## B2 RuGa, +1.5% biaxial strain in the (001) plane
optB88-vdW results
remark: without LO-TO splitting
highest phonon wavenumber at q = 0 (without LO–TO splitting): 204 cm^-1

## Cs<sub>2</sub>Rb<sub>2</sub>NiPdSe<sub>4</sub> (No. 25)
GGA-PBEsol results
remark: without LO-TO splitting
highest phonon wavenumber at q = 0 (without LO–TO splitting): 260 cm^-1

## TaTi<sub>5</sub>Pt<sub>2</sub> (No. 115)
EAM (force field) results
remark: without LO-TO splitting
highest phonon wavenumber at q = 0 (without LO–TO splitting): 417 cm^-1

## ZrTa3Si3Ge (Pm)
PET-OMat-S (machine-learned potential) results
remark: without LO-TO splitting
highest phonon wavenumber at q = 0 (without LO–TO splitting): 431 cm^-1

## ordered Mg<sub>0.25</sub>Cd<sub>0.25</sub>Zn<sub>0.5</sub>S (No. 119)
MACE-MPA-0 (machine-learned potential) results
remark: without LO-TO splitting
highest phonon wavenumber at q = 0 (without LO–TO splitting): 279 cm^-1

## PbZn<sub>5</sub>Te<sub>6</sub> (No. 156)
SevenNet-0 (machine-learned potential) results
remark: without LO-TO splitting
highest phonon wavenumber at q = 0 (without LO–TO splitting): 165 cm^-1

## InGa<sub>2</sub>B<sub>2</sub>Bi<sub>5</sub> (No. 160)
MACE-MPA-0 (machine-learned potential) results
remark: without LO-TO splitting
highest phonon wavenumber at q = 0 (without LO–TO splitting): 435 cm^-1

## AgAuBi<sub>8</sub> (No. 21)
MACE-MPA-0 (machine-learned potential) results
remark: without LO-TO splitting
highest phonon wavenumber at q = 0 (without LO–TO splitting): 99 cm^-1

## Pd7Au (Fm-3m)
PET-MAD-S 1.6 (machine-learned potential) results
remark: without LO-TO splitting
highest phonon wavenumber at q = 0 (without LO–TO splitting): 209 cm^-1

## ordered LaCd<sub>0.5</sub>Zn<sub>0.5</sub>PO (No. 115)
BEEF-vdW results
remark: without LO-TO splitting
highest phonon wavenumber at q = 0 (without LO–TO splitting): 418 cm^-1

## YSc<sub>2</sub>Al<sub>2</sub>N<sub>5</sub> (No. 139)
GGA-PBEsol results
remark: without LO-TO splitting
highest phonon wavenumber at q = 0 (without LO–TO splitting): 751 cm^-1

## Hf5MoNi4 (P4/mmm)
GGA-PBEsol results
remark: without LO-TO splitting
highest phonon wavenumber at q = 0 (without LO–TO splitting): 204 cm^-1